With HISS, we obtain for silica (SiO₂) (P2₁) (pressurized to 8 GPa) a calculated VBM–CBM gap of 9.0 eV. Experimentally, SiO2 (phase not stated) at ambient pressure has a band gap of 9.0 eV (indirect).

Calculations on the Cd-Nb-Ir compound CdNbIr₂ (P4/mmm) with GGA-PBEsol yield a calculated VBM–CBM gap of 0.0 eV.

With LAK, we obtain for titanium germanide (Ti₂Ge) (P-62m) a calculated VBM–CBM gap of 0.0 eV.

With HSE12s, we obtain for B3 beryllium sulfide (+2% uniaxial strain parallel to [110]) a calculated VBM–CBM gap of 4.0 eV. When unstrained BeS (F-43m) is measured, the band gap is 5.5 eV.

With HSE, we obtain for copper tin fluoride (CuSnF₆) (P-1) (-3% uniaxial strain parallel to [010]) a calculated VBM–CBM gap of 4.3 eV.

With HSE, we obtain for SrBaSe₂O₈ (P-3m1) a calculated VBM–CBM gap of 6.0 eV.

Calculations on SnGe₃O₄ (R3) with SCAN0 yield a calculated VBM–CBM gap of 3.5 eV.

With HISS, we obtain for the Ti-Re-Pd compound Ti₃RePd₂ (P4/mmm) a calculated VBM–CBM gap of 0.0 eV.